Calculated properties

* CrNi6Al (P4/mmm), on the lattice of CrNi6Sn: PBEsol net moment 0.16 μB/atom